At the HSE06 level, Ba₂AgAuSb₂ (P6̄m2) shows a bandgap calculated with spin–orbit coupling (SOC) of 0.00 eV.

At the r²SCAN level, BiScO₃ (P2₁/c) shows a modulus of elasticity in shear of 47.9 GPa, an E of 120 GPa, a Poisson's ratio of 0.26, a mass density of 7.16 g/cc, a bulk modulus B of 80.1 GPa and a universal anisotropic index of 0.67.

According to r²SCAN, Hf4C2SeS (P-6m2) has a Drude plasma frequency of 3.20 eV, a r.m.s. Fermi speed of 6.54 ×10⁵ m/s, a bulk resistivity × electron mean free path of 33.5 ×10⁻¹⁶ Ω m², a plasma frequency along the direction where it is lowest of 2.52 eV, a highest plasma frequency ω_p in any direction of 3.49 eV and a ρλ product along the best axis of 28.1 ×10⁻¹⁶ Ω m².

According to r²SCAN, Dy₂CF₂ (P3̄m1) (remark: 4f levels left out) has a distance to the convex hull of 0.0 meV per atom and a mass density of 8.55 g/cc.

According to r2SCAN shifted to the HSE06 gap, Li₂HoSbS₄ (P2/m) has a n(589 nm) nearly ⊥ bc of 2.91, a RI at 589 nm (along b) of 3.18 and an index of refraction at 589 nm for light polarized 7° from the c-axis of 3.21.

At the r2SCAN shifted to the HSE06 gap level, HfZr₂Ni₄Bi₂Sb₂ (I4̄2m) shows a n_o(589 nm) of 5.42 and a refractive index along the c axis at 589 nm of 5.69.

According to r²SCAN, Ca₃AgIn₃Si₂ (P6̄2m) has an elastic constant C11 of 104 GPa, an elastic constant C12 of 34.2 GPa, an elastic constant C13 of 31.6 GPa, an elastic constant C33 of 114 GPa and an elastic constant C44 of 46.5 GPa.

At the r²SCAN level, Ca9Sn3O2 (P-3m1) shows a modulus of elasticity in shear of 43.0 GPa, an E of 99.6 GPa, a Poisson's ratio of 0.16, a mass density of 3.56 g/cc, a bulk modulus B of 48.7 GPa and a universal anisotropic index of 0.07.

According to r2SCAN+rVV10 shifted to the HSE06 gap, C₄H₈Cl₄O₂Te (Cmcm) has a refractive index n (λ → ∞) of 1.88, an optical permittivity ε_opt of 3.53, a refractive index at 589 nm of 1.94, an optical anisotropy Δn in the long-wavelength limit of 0.192, a Δn at 589 nm of 0.216 and a V_d of 18.

According to r²SCAN, Ba₂Mg₄In₃Ga (P4̄m2) has a Ba 5d PDOS at E_F (states/eV/Ba atom) of 0.75, an In 5s PDOS at E_F (states/eV/In atom) of 0.036, an In 5p PDOS at E_F (states/eV/In atom) of 0.95, a Ga 4s PDOS at E_F (states/eV/Ga atom) of 0.062 and a Ga 4p PDOS at E_F (states/eV/Ga atom) of 0.69.

According to r2SCAN with spin–orbit coupling, Fe₄NiRh₅ (P4/mmm) has a Ni orbital magnetic moment (spin quantization axis along c) of 0.101 μ_B and a m_orb(Ni) for M ∥ a of 0.066 μ_B.

According to r²SCAN, LaIrGeSi2 (I4mm) has a Drude plasma frequency of 3.58 eV, a r.m.s. Fermi speed of 5.69 ×10⁵ m/s, a bulk resistivity × electron mean free path of 22.8 ×10⁻¹⁶ Ω m², a plasma frequency along the direction where it is lowest of 3.51 eV, a highest plasma frequency ω_p in any direction of 3.71 eV and a ρλ product along the best axis of 19.7 ×10⁻¹⁶ Ω m².